DFT results

Calculations on SnPt3Ge2 [P6/mmm] with HSEsol yield a volume of 18 Å³ per atom. With optB88-vdW, we obtain for ZrS [#129] (biaxially strained by +1.6% in the (110) plane) a density of states within about 0.2 eV of the Fermi level of 0.732 states/eV per atom, an energy relative to the unstrained cell of 7.975 meV/atom and a mean in-plane stress, positive in tension of 4.254 GPa. Calculations on Na₃H₂F [#139] with DFT-r2SCAN yield a mean electronic relative permittivity of 2.443, a long-wavelength refractive index (mean over directions) of 1.563 and a birefringence (extraordinary less ordinary index) of -0.025. With DFT-HSE06, we obtain for SrMgAg₂In₂ [#164] (+1.5% [1-100]/[0001] shear strain) a density of states within about 0.2 eV of the Fermi level of 0.372 states/eV per atom, an energy relative to the unstrained cell of 0.299 meV/atom and a shear stress of 0.248 GPa. Calculations on TaNb₄ [#139] (at the lattice parameters of TaMo₄) with DFT-r2SCAN yield a mean distance to the nearest neighbour of 2.747 Å and a mean distance from the Nb site to its first shell of neighbours of 2.868 Å. With rMS-RPBEl, we obtain for Sc₂Se [#194] a density of states within about 0.2 eV of the Fermi level of 1.733 states/eV per atom. Calculations on WCo [Pmma] (+0.75% biaxial strain in the (001) plane) with DFT-HSE06 yield a lowest optical phonon at the zone centre (negative if imaginary) of 57.04 cm⁻¹. With r²SCAN+D4, we obtain for Bi2Se2IBr [Pm] a calculated band gap of 1.6 eV. With r²SCAN+D3(BJ), we obtain for TiAu₂ [#139] ((100) in-plane biaxial strain of +2.4%, no out-of-plane cell relaxation) a calculated band gap of 0.0 eV. With DFT-r2SCAN, we obtain for Al₂InP₃ [#182] (biaxially strained by -1.2% in the (10-10) plane) a lowest optical phonon at the zone centre (negative if imaginary) of -42.92 cm⁻¹. Calculations on Y₂CuAgC [#123] with BEEF-vdW yield a density of states within about 0.4 eV of the Fermi level of 0.688 states/eV per atom. With DFT-PBEsol, we obtain for MgSn₂Sb₂ [#36] (remark: doubtful) a lattice constant c of 6.771 Å. Calculations on BaLaCoSe₄ [#107] with DFT-r2SCAN yield a density of 5.953 g/cm³, a mean distance to the nearest neighbour of 2.634 Å, a lattice constant a of 4.561 Å, a lattice constant c of 17.46 Å and a mean distance from the Se site to its first shell of neighbours of 2.440 Å. With DFT-PBEsol, we obtain for ZnTiGa2 [P4/mmm] a volume of 15 Å³ per atom. Calculations on CuCNTe [#160] with DFT (LDA) yield a volume of 22 Å³ per atom. Calculations on Nb₂VAu₉ [#164] with DFT-PBEsol yield a spin polarisation near the Fermi level of 15.25 % and a largest spin moment on one atom of 2.706 μB. Calculations on SrCaN4 [C2] with DFT-HSE06 yield a bulk modulus of 58 GPa. With DFT-HSE06, we obtain for ZrMoZn₆ [#123] a bulk modulus of 102 GPa. With SevenNet-0 (machine-learned potential), we obtain for Zr2PtH2 [I4/mmm] (remark: without LO-TO splitting) a top optical phonon of 1078 cm⁻¹. Calculations on MnAu₄ [#87] with r²SCAN+rVV10 yield a net moment of 0.9 μB per atom. As measured, MnAu4 (I4/m) has a saturation moment per atom of 0.83 μB (macroscopic magnetization). With r²SCAN+rVV10, we obtain for SnBiO2Br [I4mm] a hole mass (harmonic mean over directions) of 1.157 m_e. With DFT-HSE06, we obtain for Cd2Hg2ZnSe5 [Cm] (on the lattice of Cd2Hg2ZnS5) a calculated band gap of 1.1 eV. With BEEF-vdW, we obtain for TiSeTe [#164] a lowest optical phonon at the zone centre (negative if imaginary) of 17.60 cm⁻¹. With DFT (LDA), we obtain for CsRbSn₂O₃ [#166] (pressurized to 3 GPa) a volume of 22 Å³ per atom. Calculations on Ga₄AlAs₂Sb₃ [#44] with DFT-r2SCAN yield a hole mass (harmonic mean over directions) of 0.094 m_e. Calculations on ScSbO₄ [#65] with DFT-r2SCAN (remark: without LO-TO splitting) yield a top optical phonon of 779 cm⁻¹. With DFT-HSE06, we obtain for Ta₂NbN₃ [#8] a calculated band gap of 0.0 eV. With r²SCAN+D3(BJ), we obtain for Sc₂ZnAl [#123] (biaxially strained by +3% in the (110) plane) a density of states within about 0.2 eV of the Fermi level of 0.596 states/eV per atom, a mean Fermi velocity of 3.830 10⁵ m/s, an energy relative to the unstrained cell of 19.79 meV/atom and a mean in-plane stress, positive in tension of 5.309 GPa. With SCAN, we obtain for ScIn₂Al [#123] (at the lattice parameters of YIn₂Al) a density of states within about 0.2 eV of the Fermi level of 0.475 states/eV per atom. With DFT-HSE06, we obtain for Ga₂Al₂PSb₃ [#160] a volume of 27 Å³ per atom. With rVV10, we obtain for Ti₂TaNi [#123] an energy of formation of -0.2 eV per atom. Calculations on VZn3 [Cmcm] with DFT-r2SCAN yield a net moment of 0.3 μB per atom.